First-principles data

Q: What does MACE-MPA-0+D3(BJ) (machine-learned potential) give for MgAlGaTe4 in C2, #5?
A: The energy relative to the composition-weighted average of MgGa2Te4 and MgAl2Te4 in their I-4 forms is 0.431 meV atom⁻¹.